Calculated properties

(101) Rb1 Sb1 Sr1 surface (P4/nmm), 9.3 Å film by TM => E_vac − E_CBM 1.64 eV
(001) orthorhombic perovskite YScO3 surface, 5.4 Å film by PBEsol => E_vac − E_CBM 2.41 eV